Formula  Space group  Case  Theory  Remark  γ_surf [J/m2]
CrB-type ZrAl(111) surface  -  -  DFT-r2SCAN  -  1.73
Ag2Ta4O11(11-26) surface  R-3c, no. 167  -  DFT-r2SCAN  -  1.20
Si27As4  I-43m  (411) surface  DFT-r2SCAN  may be polar  1.43
Li3Y7Ge2S8  P1  (114) surface  DFT-r2SCAN  -  0.63
WO3(10-10) surface  P31m, no. 157  -  DFT-r2SCAN  -  0.48
Ti4Re3Pd(211) surface  P4/mmm, no. 123  -  DFT-r2SCAN  -  3.00
Ni4GeB(001) surface  Pnma, no. 62  no spin  DFT-r2SCAN  -  1.76
Li6CuAl2  R-3m  (10-11) surface  DFT-r2SCAN  -  0.79
HfFeSi2  Pbam  (010) surface  DFT-r2SCAN  -  2.10
LiBa3Cu2Se3F3(100) surface  Pmmn, no. 59  -  DFT-r2SCAN  -  0.56
NaCa12Sn4SbTe18(130) surface  Cm, no. 8  -  DFT-r2SCAN  perhaps lowered by a distortion  0.39
Y2ReIr3(02-21) surface  R-3m, no. 166  -  DFT-r2SCAN  -  2.23
Ba13In14OSe12(010) surface  Cm, no. 8  -  r2SCAN+rVV10  -  0.28
BiHf5Si5BO24  Imm2  (130) surface  r2SCAN+rVV10  -  1.46
Y4Si9(001) surface  P1, no. 1  -  r2SCAN+rVV10  -  0.75
Ti12Rh8Au5(001) surface  I4/mmm, no. 139  -  DFT-r2SCAN  -  0.90
PtSnI6  R-3  (0001) surface  r2SCAN+rVV10  -  0.27
BSe(01-18) surface  R3m, no. 160  -  r2SCAN+rVV10  may be polar  0.82
ZnAl2GeN4(230) surface  Pmn21, no. 31  -  DFT-r2SCAN  -  2.12
Ac3GeS2(010) surface  Immm, no. 71  -  DFT-r2SCAN  -  0.63
Ac2B15  R-3m  (10-11) surface  DFT-r2SCAN  -  2.01
K8HfNb7O24  R3m  (12-32) surface  DFT-r2SCAN  -  1.03
Ba2Al2S5(110) surface  C2/c, no. 15  -  DFT-r2SCAN  -  0.54
Ba2MoO4(001) surface  I4/mmm, no. 139  -  r2SCAN+rVV10  -  0.68
V2WS4(101) surface  P-1, no. 2  -  DFT-r2SCAN  -  0.42
garnet-type Ca3Lu2Ge3O12(100) surface  -  -  DFT-r2SCAN  may be polar  1.54
Cs2Cu3Au3S4(11-20) surface  P-3m1, no. 164  -  r2SCAN+rVV10  -  0.42
Y11AgTa4O28(100) surface  P2, no. 3  -  DFT-r2SCAN  -  1.17
Ti2TaNbC4  P63mc  (10-10) surface  DFT-r2SCAN  -  2.12
N3SO2F  Cc  (13-1) surface  r2SCAN+rVV10  -  0.21
KXe34Cl  P-6m2  (30-32) surface  r2SCAN+rVV10  perhaps lowered by a distortion  0.08
LiY2CuSe4(001) surface  P2/m, no. 10  -  DFT-r2SCAN  -  0.27